tetragonal SrRuP (space group P4/nmm)
functional: r²SCAN+rVV10
imaginary part of the interband dielectric function at 0.5 eV: 9.1
imaginary part of the interband dielectric function at 0.75 eV: 15
imaginary part of the interband dielectric function at 1 eV: 24
imaginary part of the interband dielectric function at 1.25 eV: 22
imaginary part of the interband dielectric function at 1.5 eV: 13
imaginary part of the interband dielectric function at 2 eV: 12

tetragonal La<sub>6</sub>Mg<sub>2</sub>CoN (space group I4/m)
functional: r²SCAN
imaginary part of the interband dielectric function at 0.5 eV: 63
imaginary part of the interband dielectric function at 0.75 eV: 45
imaginary part of the interband dielectric function at 1 eV: 27
imaginary part of the interband dielectric function at 1.25 eV: 21
imaginary part of the interband dielectric function at 1.5 eV: 22
imaginary part of the interband dielectric function at 2 eV: 16

orthorhombic Ta<sub>2</sub>VSi<sub>6</sub> (space group C222)
functional: r²SCAN
imaginary part of the interband dielectric function at 3 eV: 21
imaginary part of the interband dielectric function at 5 eV: 23

Pd8AuTe2 (space group No. 12)
functional: r²SCAN
imaginary part of the interband dielectric function at 0.5 eV: 85
imaginary part of the interband dielectric function at 0.75 eV: 56
imaginary part of the interband dielectric function at 1 eV: 42
imaginary part of the interband dielectric function at 1.25 eV: 34
imaginary part of the interband dielectric function at 1.5 eV: 29
imaginary part of the interband dielectric function at 2 eV: 19